SrGa4O7 in C2/c by revTPSS -> computed maximum gap around the Fermi energy 2.780 eV, computed HOMO-LUMO energy gap ΔEHL 2.780 eV
Sc3Sn4Si in P-6, hexagonal by r2SCAN -> cell volume per atom 23 Å^3/atom
SrCdSbBr in R-3m, Se substituting for Sb, 1 in 8 by HSE06+D3(BJ) (remark: doubtful: it includes the strain energy of another functional's geometry) -> substitution energy E_sub -0.3 eV
TiTaMo2 in P4mm, neutral Mo-on-Ti antisite, 32-atom cell by HSE06 -> near-Fermi-level density of states (DOS, window half-width ≈ 0.4 eV) 0.751 states/eV per atom
Ti3Pt in Pm-3n, cubic, Au_{Pt}, 1/8 substitution by r2SCAN -> near-Fermi-level density of states (DOS, window half-width ≈ 0.4 eV) 1.147 states/eV per atom
NaSrGaF6 in P312, neutral F vacancy, 27-atom cell by HSE06 -> computed maximum gap around the Fermi energy 5.041 eV, computed HOMO-LUMO energy gap ΔEHL 1.688 eV, total magnetization of the cell 1 μ_B, maximum local spin moment 0.149 μ_B
PtSnMoS6 in P312, trigonal, isolated sheet, 3-layer-thick film by rVV10 (remark: doubtful: the cells may differ in a second way, such as a distortion that only some of them made, so their differences needn't come from the stated change) -> ionization potential (IP) 6.0 eV
Y2Ge in P31m, trigonal, As_{Ge} (site 2 of 2), 1/9 substitution by HSE06 -> substitution energy E_sub -1.0 eV
SnS (tin monosulfide) in P4/nmm, tetragonal, (001) slab, 17.2 Å thick by optB86b-vdW -> ionization potential (IP) 4.4 eV; vs experiment: SnS (Pnma): ionisation energy = 4.71 eV (single crystal, 300 K, XPS)
Ba3SrO8 in Immm, orthorhombic by PBEsol -> hole conductivity effective mass (directional harmonic mean) 2.685 m_0, Γ-point frequency of the computational cell's topmost phonon branch 922.2 cm^-1
KCO2H in Cmcm, orthorhombic, (100) slab, 11.7 Å thick by SCAN (remark: doubtful: it includes the strain energy of another functional's geometry) -> E_surf 0.3 J/m2
PtPd3Te8 in P-3m1 by PET-OMat-S (machine-learned potential) -> enthalpy of formation -0.4 eV/atom